First-principles data

r2SCAN+U predicts that monoclinic Ca<sub>2</sub>TiVO<sub>6</sub> (space group No. 11) has an electrons per atom (filled shells, Ti 3d) of 1.9, a band centre from the valence band top (filled shells, Ti 3d) of -4.63 eV, an electrons per atom (filled shells, V 3d) of 2.9, a band centre from the valence band top (filled shells, V 3d) of -3.77 eV, an electrons per atom (filled shells, O 2p) of 5.1 and a band centre from the valence band top (filled shells, O 2p) of -3.61 eV. r2SCAN+rVV10 gives monoclinic ammonium tribromostannate(II) (NH<sub>4</sub>SnBr<sub>3</sub>) (space group No. 4) an electrons per atom (filled shells, N 2p) of 4.2, a band centre from the valence band top (filled shells, N 2p) of -9.23 eV, an electrons per atom (filled shells, H 1s) of 0.5, a band centre from the valence band top (filled shells, H 1s) of -9.23 eV, an electrons per atom (filled shells, Sn 5s) of 2.0 and a band centre from the valence band top (filled shells, Sn 5s) of -5.17 eV. r2SCAN+rVV10 predicts that SnCl4 (space group P21/c) has an electrons per atom (filled shells, Sn 5s) of 1.0, a band centre from the valence band top (filled shells, Sn 5s) of -7.80 eV, an electrons per atom (filled shells, Sn 5p) of 1.7, an electrons per atom (filled shells, Cl 3p) of 5.4 and a band centre from the valence band top (filled shells, Cl 3p) of -1.15 eV. r2SCAN gives CaAu8Zn4 (space group I4/mmm) an electrons per atom (filled shells, Au 5d) of 9.8, a band centre from the Fermi level (filled shells, Au 5d) of -4.73 eV, an electrons per atom (filled shells, Zn 3d) of 10 and a band centre from the Fermi level (filled shells, Zn 3d) of -7.83 eV. r2SCAN+rVV10 gives monoclinic Cs<sub>2</sub>Ac<sub>2</sub>HfSe<sub>6</sub> (space group No. 12) an electrons per atom (filled shells, Cs 5p) of 6.0, a band centre from the valence band top (filled shells, Cs 5p) of -7.93 eV, an electrons per atom (filled shells, Ac 6d) of 1.8, an electrons per atom (filled shells, Ac 5f) of 0.5, a band centre from the valence band top (filled shells, Ac 5f) of -2.22 eV and an electrons per atom (filled shells, Hf 5d) of 2.5. r2SCAN gives Sc8PSe3S3 (space group R-3m) an electrons per atom (filled shells, Sc 3d) of 2.0, a band centre from the Fermi level (filled shells, Sc 3d) of -3.00 eV, an electrons per atom (filled shells, P 3p) of 4.0, a band centre from the Fermi level (filled shells, P 3p) of -3.70 eV, an electrons per atom (filled shells, Se 4p) of 4.8 and a band centre from the Fermi level (filled shells, Se 4p) of -4.88 eV. r2SCAN predicts that tetragonal SrMgGa (space group No. 129) has an electrons per atom (filled shells, Ga 4s) of 1.7, a band centre from the Fermi level (filled shells, Ga 4s) of -5.85 eV, an electrons per atom (filled shells, Ga 4p) of 3.5 and a band centre from the Fermi level (filled shells, Ga 4p) of -1.33 eV. r2SCAN+rVV10 predicts that orthorhombic K<sub>6</sub>TeBr<sub>4</sub> (space group No. 63) has an electrons per atom (filled shells, Br 4p) of 5.8 and a band centre from the valence band top (filled shells, Br 4p) of -3.25 eV. r2SCAN predicts that tetragonal MgPt<sub>5</sub>Ga (space group No. 123) has an electrons per atom (filled shells, Pt 5d) of 9.1, a band centre from the Fermi level (filled shells, Pt 5d) of -2.99 eV, an electrons per atom (filled shells, Ga 4s) of 1.2, a band centre from the Fermi level (filled shells, Ga 4s) of -7.25 eV, an electrons per atom (filled shells, Ga 4p) of 2.3 and a band centre from the Fermi level (filled shells, Ga 4p) of -3.83 eV. r2SCAN predicts that triclinic Ti<sub>2</sub>Nb<sub>3</sub>Pd (space group No. 2) has an electrons per atom (filled shells, Ti 3d) of 2.9, a band centre from the Fermi level (filled shells, Ti 3d) of -1.37 eV, an electrons per atom (filled shells, Nb 4d) of 4.3, a band centre from the Fermi level (filled shells, Nb 4d) of -1.77 eV, an electrons per atom (filled shells, Pd 4d) of 9.2 and a band centre from the Fermi level (filled shells, Pd 4d) of -3.85 eV. r2SCAN gives orthorhombic Cu<sub>2</sub>BS<sub>3</sub> (space group No. 36) an electrons per atom (filled shells, Cu 3d) of 9.6, a band centre from the Fermi level (filled shells, Cu 3d) of -2.29 eV, an electrons per atom (filled shells, B 2p) of 2.3, an electrons per atom (filled shells, S 3p) of 4.6 and a band centre from the Fermi level (filled shells, S 3p) of -4.08 eV. r2SCAN predicts that K2UO2S2 (space group C2/m) has an electrons per atom (filled shells, O 2p) of 4.4, a band centre from the valence band top (filled shells, O 2p) of -3.46 eV, an electrons per atom (filled shells, S 3p) of 4.7 and a band centre from the valence band top (filled shells, S 3p) of -0.90 eV.